DFT results

monoclinic C$_{2}$As$_{2}$F$_{12}$N$_{2}$Te$_{4}$ in P2$_{1}$/c by HISS → theoretical band-gap energy 2.14 eV
TaSe2 in Fmm2, +2% biaxial strain in the (010) plane by optB86b-vdW → theoretical band-gap energy 0.00 eV; vs experimental value: unstrained TaSe2 (2H, P63/mmc): band gap 0 eV (a metal, no gap)
cubic Fe$_{4}$Ti$_{3}$Si in Im$\bar{3}$m, at 5 GPa by HSE06 → theoretical band-gap energy 0.00 eV
tetragonal MgCdSe$_{2}$ in P$\bar{4}$m2 by r2SCAN+SOC → theoretical band-gap energy 1.91 eV